{"compound": "In8Ge2Sb4SeS", "space_group": "Amm2", "method": "r²SCAN+D3(BJ)-ATM", "mixing energy relative to In4GeSb2Se and In4GeSb2S in the I-42m structure [meV atom⁻¹]": 0.849}